{"compound": "layer of N atoms adsorbed on the Cu(100) surface", "system": "θ_N = 10.2 atoms/nm²", "method": "RPBE on rescaled rev-vdW-DF2 geometries", "remark": "the same calculation in rev-vdW-DF2 missed its lab check on pure metals; metastable, as a structure with two adatoms bonded lies lower", "average N adsorption energy referenced to gaseous NH3 less 3/2 H2, negative if exothermic [eV]": 2.33}
{"compound": "layer of N atoms adsorbed on the (111) surface of NiSi2 terminated by Si", "system": "θ_N = 5.9 atoms/nm²", "method": "RPBE on rescaled rev-vdW-DF2 geometries", "remark": "the same calculation in rev-vdW-DF2 missed its lab check on pure metals; the layer reconstructs the surface, and other reconstructions may be lower", "average N adsorption energy referenced to gaseous NH3 less 3/2 H2, negative if exothermic [eV]": 1.32}